crystal	space group	method	remark	result	lab value
B20 nickel monosilicide	-	PBEsol	-	density 6.462 g/cm³; mean distance to the nearest neighbour 2.342 Å; lattice constant a 4.468 Å; mean distance from the Ni site to its 13 nearest neighbours 2.559 Å	NiSi (orthorhombic, Pnma): density 5.92 g/cm³ (theoretical density)
tin(IV) sulfide	P63/mmc	PBE+D3(BJ)	-	density 4.616 g/cm³; mean distance to the nearest neighbour 2.631 Å; lattice constant a 3.597 Å; shortest distance from Sn to another atom 2.631 Å	SnS2 (hexagonal, P-3m1): density 4.51 g/cm³
Al2PtRh	P4/mmm	PBE	-	density 10.33 g/cm³; mean distance to the nearest neighbour 2.632 Å; lattice constant a 3.122 Å; lattice constant c 5.803 Å; mean distance from the Pt site to its 8 nearest neighbours 2.662 Å	-
HfO6SnSr2	P4/mmm	PBE	-	density 6.725 g/cm³; mean distance to the nearest neighbour 2.226 Å; lattice constant a 4.135 Å; lattice constant c 8.211 Å; mean distance from the Sn site to its 4 nearest neighbours 2.056 Å	-
InS2SbTe	Imm2	PBE	-	density 4.127 g/cm³; mean distance to the nearest neighbour 2.589 Å; lattice constant a 7.808 Å; lattice constant b 9.077 Å; lattice constant c 9.727 Å; mean distance from the In site to its 4 nearest neighbours 2.626 Å	-
tetragonal barium acetylide	-	PBEsol	-	density 4.016 g/cm³; mean distance to the nearest neighbour 1.827 Å; lattice constant a 4.314 Å; lattice constant c 7.170 Å; mean distance from the Ba site to its 10 nearest neighbours 3.083 Å	density 3.9 g/cm³ (X-ray density), a = 4.4, c = 7.06 Å (C11 type)
N4V3Zr	Pm-3m	PBEsol	-	density 6.596 g/cm³; mean distance to the nearest neighbour 2.114 Å; lattice constant a 4.227 Å; mean distance from the V site to its 6 nearest neighbours 2.114 Å	-
LiS3Sb	R3c	PBE	-	density 3.612 g/cm³; mean distance to the nearest neighbour 2.505 Å; lattice constant a 6.440 Å; lattice constant c 17.27 Å; mean distance from the Sb site to its 3 nearest neighbours 2.493 Å	-
TaNb4C5	R-3m	PBE	-	density 9.038 g/cm³; mean distance to the nearest neighbour 2.237 Å; lattice constant a 3.169 Å; lattice constant c 38.83 Å; mean distance from the C site to its 6 nearest neighbours 2.241 Å	-
CdHg2Te3	P3m1	PBEsol	doubtful	density 7.157 g/cm³	-
AlLa2O6Ru	Fm-3m	PBEsol	-	density 7.354 g/cm³; mean distance to the nearest neighbour 2.041 Å; lattice constant a 7.682 Å; mean distance from the Ru site to its 6 nearest neighbours 1.985 Å	-
N2TaTi	P-6m2	LDA	-	density 10.94 g/cm³; mean distance to the nearest neighbour 2.134 Å; lattice constant a 2.920 Å; lattice constant c 5.278 Å; mean distance from the Ti site to its 6 nearest neighbours 2.128 Å	-
tungsten semicarbide	Pnnm	r2SCAN	-	density 16.84 g/cm³; mean distance to the nearest neighbour 2.115 Å; lattice constant a 4.686 Å; lattice constant b 5.283 Å; lattice constant c 3.026 Å; shortest distance from W to another atom 2.115 Å	W2C (hexagonal): density 17.3 g/cm³ (theoretical (fully dense), approximate)
Zr6TiTe2	P-62m	PBEsol	-	density 7.390 g/cm³; mean distance to the nearest neighbour 2.836 Å; lattice constant a 7.712 Å; lattice constant c 3.710 Å; mean distance from the Ti site to its 6 nearest neighbours 2.668 Å	-
GeMg3O4	Cm	rev-vdW-DF2	-	density 3.208 g/cm³; mean distance to the nearest neighbour 1.936 Å; lattice constant a 5.618 Å; lattice constant b 5.477 Å; lattice constant c 7.217 Å; β of the conventional cell 102.3 °	-
AlB12C2	R-3m	PBEsol	-	density 2.610 g/cm³; mean distance to the nearest neighbour 1.671 Å; lattice constant a 5.608 Å	a = 5.63, c = 12.29 Å (rhombohedral, hexagonal axes)